DFT results

tetragonal SrZrPd₂ [P4/mmm], biaxially strained by -1% in the (001) plane / PET-OMAD-S (machine-learned potential) / elastic strain energy 2.039 meV per atom / direction-averaged in-plane stress σip (positive for tension) -1.531 GPa
Pd7Ni [Fm-3m] / MACE-MPA-0 (machine-learned potential) / Voigt–Reuss–Hill shear modulus 54.23 GPa / Hill Young's modulus EH 145.2 GPa / elastic stiffness coefficient c11 188.0 GPa / elastic stiffness coefficient c12 131.7 GPa / elastic stiffness coefficient c44 83.95 GPa / Poisson's ratio (Voigt–Reuss–Hill average) 0.339
tetragonal AlLa₂ [P4/mmm] / hybrid DFT (HSE06) (remark: without LO-TO splitting) / highest-frequency Γ mode without LO–TO splitting 217 cm^-1
orthorhombic ScTaN₂O [Ima2] / DFT-PBEsol (remark: without LO-TO splitting) / highest-frequency Γ mode without LO–TO splitting 921 cm^-1